Simulation summary

With HSE06, we obtain for Ca₂BiRhO₆ (P2₁/c) a theoretical band gap of 1.47 eV.
With HSE06, we obtain for LaCuHf₂N₄ (Cmcm) a theoretical band gap of 1.01 eV.
With HSE06, we obtain for AgCuTiSe₃ (P2₁/m) a theoretical band gap of 0.73 eV.
With r²SCAN, we obtain for La3Zn2Ga4 (C2/m) a theoretical band gap of 0.00 eV.
Calculations on MgNiGe2O6 (C2/c) with HSE06 yield a theoretical band gap of 4.09 eV.
With HSE06, we obtain for PbZn(SeO₄)₂ (R-3) a theoretical band gap of 5.13 eV.
With HSE06, we obtain for Rh₂TeSCl₂ (Cm) a theoretical band gap of 1.81 eV.
With HSE06, we obtain for Bi₂ScS₄Br (C2/m) a theoretical band gap of 2.55 eV.
Calculations on Ag₃WCl₈ (C222) with HSE06 yield a theoretical band gap of 0.96 eV.
With r²SCAN, we obtain for CaMg₆Zr (P4/mmm) a theoretical band gap of 0.00 eV.
With HSE06, we obtain for MnGaPa₂O₈ (C2/m) a theoretical band gap of 3.40 eV.
Calculations on K₂TiP₂ (Ibam) with HSE06 yield a theoretical band gap of 1.09 eV.
With r2SCAN+rVV10, we obtain for MnC₆N₂H₄Br₂ (P2₁) a theoretical band gap of 1.60 eV.
Calculations on Cs₂Cd₃Te₄ (Ibam) with HSE06 yield a theoretical band gap of 2.49 eV. Experimentally, it has a band gap of 2.45 eV (direct).
Calculations on LiMg₂ReN₄ (Pmn2₁) with HSE06 yield a theoretical band gap of 3.96 eV.
Calculations on RbCeCoS₃ (Cmcm) with HSE06 yield a theoretical band gap of 1.03 eV.